Simulation summary

DFT (r2SCAN) gives rhombohedral AuCrS2 in R-3m a mean Bader basin volume V_Bader of Au of 25.6 Å3, a mean Bader basin volume V_Bader of Cr of 9.6 Å3 and a mean Bader basin volume V_Bader of S of 21.0 Å3.
DFT (r2SCAN) predicts that tetragonal FePdPt2 in P4/mmm has a volume per atom of 14.5 Å3/atom.
DFT (r2SCAN) gives orthorhombic BaCu2CoSe4 in Ama2 a plasma energy ħω_p of 1.67 eV, a root-mean-square Fermi velocity of 2.12 ×10⁵ m/s, a ρ0 × λ of 40.4 ×10⁻¹⁶ Ω m², a minimum plasma frequency of 1.60 eV, a largest principal plasma frequency of 1.78 eV and a resistivity–mean free path product along the best axis of 38.1 ×10⁻¹⁶ Ω m².
r2SCAN+U predicts that tetragonal Ba2MnNbO6 in I4/mmm has a bulk modulus B0 of 145 GPa.
r2SCAN shifted to the HSE06 gap gives monoclinic AgSCN an energy at which direct absorption first reaches 1 per micrometre of 3.76 eV, a theoretical absorption threshold measured from the band-gap energy of 0.30 eV, an energy at which direct absorption first reaches 10 per micrometre of 4.07 eV, an α at 589 nm (direct transitions only) of 0.00 per μm and a limiting efficiency of a 0.5-micrometre-thick solar cell based on the direct absorption spectrum of 0.3 %.
GW (G0W0@r2SCAN) gives Ca(N3)2 in Fddd a theoretical bandgap of 6.69 eV.
DFT (r2SCAN) gives Y2RuSn2 in C2/m an average interband dielectric loss factor ε″ over the 800–2500 nm band of 26.
DFT (r2SCAN) predicts that rhombohedral CaTi4S8 in R-3m has a calcium electric field gradient (Vzz) of -1.45 ×10²¹ V/m², an asymmetry parameter of the electric field gradient at Ca of 0.00, an absolute value of the nuclear quadrupole coupling constant of calcium of 1.43 MHz and a frequency of the uppermost Ca NQR line of 0.306 MHz.
hybrid DFT (HSE06) predicts that tetragonal Hf2Pt2GaSb in I-42d has a theoretical bandgap of 1.30 eV.
DFT (r2SCAN) gives CaFe4As3 in Pnma an enthalpy of formation of -0.39 eV atom⁻¹.
r2SCAN shifted to the HSE06 gap predicts that hexagonal Rb6MgO4 in P63mc has a theoretical absorption threshold measured from the band-gap energy of 0.39 eV, an energy at which direct absorption first reaches 10 per micrometre of 3.48 eV, an α at 589 nm (direct transitions only) of 0.00 per μm and a limiting efficiency of a 0.5-micrometre-thick solar cell based on the direct absorption spectrum of 4.0 %.
DFT (r2SCAN) gives monoclinic Ag7Zn2Al3 in P2/m a zinc electric field gradient (Vzz) of -3.13 ×10²¹ V/m², an asymmetry parameter of the electric field gradient at Zn of 0.73, an absolute value of the nuclear quadrupole coupling constant of zinc of 9.23 MHz and a frequency of the uppermost Zn NQR line of 2.55 MHz.
r2SCAN+rVV10 gives monoclinic C18H6Br2N2O2 in P21/c a C 2p electron count per atom (filled states) of 2.6, a mean energy of the filled carbon 2p states measured from the valence band edge of -5.35 eV, a H 1s electron count per atom (filled states) of 0.7, a mean energy of the filled hydrogen 1s states measured from the valence band edge of -6.07 eV, an O 2p electron count per atom (filled states) of 4.5 and a mean energy of the filled oxygen 2p states measured from the valence band edge of -4.05 eV.
DFT (r2SCAN) predicts that tetragonal NdCo2B2 in I4/mmm has a mean Bader basin volume V_Bader of Nd of 18.3 Å3, a mean Bader basin volume V_Bader of Co of 11.3 Å3 and a mean Bader basin volume V_Bader of B of 11.1 Å3.
DFT (r2SCAN) predicts that NdPt3 in Pm-3m has a bulk modulus B0 of 170 GPa.
r2SCAN+rVV10 predicts that TaSe2 in Fmm2 has a Ta 5d electron count per atom (filled states) of 3.9, a Se 4p electron count per atom (filled states) of 4.3 and a mean energy of the filled selenium 4p states measured from the valence band edge of -3.00 eV.